DFT results

We ran rMS-RPBEl on Rb₂NaInBr₄ [P2/m] and found that its effective mass of electrons is 0.72 m_e.

We ran DFT (LDA) on Tl₂InH₃F₆ [C2/m] and found that its effective mass of electrons is 0.54 m_e.